At the HSE06 hybrid DFT level, Cs$_{3}$MgF$_{5}$ [P4/mmm] shows a theoretical smallest direct gap of 8.03 eV.